With DFT-LDA, we obtain for CoV₅Si₂ [P-4m2] (+3.6% uniaxial deformation along [110]) a density of states within about 0.2 eV of the Fermi level of 0.789 states/eV per atom.

With r2SCAN meta-GGA, we obtain for Mn7Co [R-3m] a density of states within about 0.2 eV of the Fermi level of 0.718 states/eV per atom, a spin polarisation near the Fermi level of -55.78 %, a shear modulus (Hill average) of 48.09 GPa, a Young's modulus (Hill average) of 121.9 GPa, an elastic constant C11 of 181.4 GPa and an elastic constant C12 of 57.67 GPa.